Computed values

When ThNbC2 (R-3m) is calculated with DFT-r2SCAN, the magnetic moment is 0.00 μB/atom. We ran r2SCAN+rVV10 on YInSe2 (R-3m) and found that its magnetic moment is 0.00 μB/atom. When CaNiGe3 (I4mm) is calculated with DFT-r2SCAN, the magnetic moment is 0.00 μB/atom. We ran r2SCAN+U on MnSiF6 (R-3) (remark: the magnetic order is undecided) and found that its magnetic moment is 0.00 μB/atom. We ran r2SCAN+rVV10 on BaSrSiS4 (P2_1/m) and found that its magnetic moment is 0.00 μB/atom. We ran DFT-r2SCAN on MgSiO3 (P-1) and found that its magnetic moment is 0.00 μB/atom. When tephroite (Mn2SiO4) is calculated with DFT-HSE06, the magnetic moment is 0.00 μB/atom. We ran r2SCAN+U+rVV10 on Cu2VO5 (P2_1/c) and found that its magnetic moment is 0.00 μB/atom.